We ran DD-PBE0 on HSE06 geometries on the N_O-C_Al associate in α-Al2O3 in R-3c, #167 (charge -1, spin 1/2, about C1 symmetry, nucleus: O with 1 C at 1.44 Å and 3 Al at 1.94 to 2.13 Å, 1.44 Å from the atom with the most spin) (remark: this charge is never the stable one) and found that its isotropic hyperfine interaction with the oxygen-17 nucleus is -18.4 MHz, its ¹⁷O dipolar hyperfine coupling T (A∥ = a_iso + 2T) is -10.9 MHz, its electric quadrupole interaction constant eQV_zz/h of O-17 is -8.76 MHz and its Voronoi atomic spin population ρ is 0.053 electrons.
When SiCl3OCH(CH2N(CH3)2)(CH3)* → dmap* + SiCl3* on Si-terminated NiSi2(111) (dmap: 1-dimethylamino-2-propoxide) is calculated with RPBE//rev-vdW-DF2 (remark: a lower path, on which other bonds change too, may exist; only an estimate, as no saddle converged), the transition-state energy referenced to the vapour-phase reactant is 2.32 eV.
When the reaction [CHO2]* + HfCl4 → Cl* + [CHO2]HfCl3* at a full inhibitor layer of HCOOH (bound by HCOOH + OH* → CHO2* + H2O; 6.7 per nm²), less one molecule per cell, on amorphous HfO2 with 6.7 OH/nm² (1.19 nm² surface unit cell, gas-phase pressure of 10 Pa) is calculated with transition-state theory on r2SCAN+rVV10 (remark: not checked against measurements; from a constrained structure, not a true saddle; in the adsorbed product the ligand only bridges to the surface; one patch of a glass that a learned potential made; other bonds change too; the product can fall back, so it assumes a further step that takes 1 s; with estimated vibrations), the log10 of the site-normalized net reaction rate in s⁻¹ at 150 °C, with competing channels neglected is -0.5, the log10 of the site-normalized net reaction rate in s⁻¹ at 250 °C, with competing channels neglected is -1.7 and the log10 of the site-normalized net reaction rate in s⁻¹ at 350 °C, with competing channels neglected is -3.6.
We ran transition-state theory with Eckart tunneling on r2SCAN-D4//ωB97X-D3(BJ) on the gas-phase ligand-exchange reaction SiF4 + AlH3 → SiHF3 + AlH2F (remark: not checked against measurements; overstated, as the saddle lies below the reactants) and found that its log₁₀[k∞(100 °C)/(cm³ molec⁻¹ s⁻¹)] is -11.2, its log₁₀[k∞(200 °C)/(cm³ molec⁻¹ s⁻¹)] is -11.5, its log₁₀[k∞(300 °C)/(cm³ molec⁻¹ s⁻¹)] is -11.7 and its log₁₀[k∞(400 °C)/(cm³ molec⁻¹ s⁻¹)] is -11.8.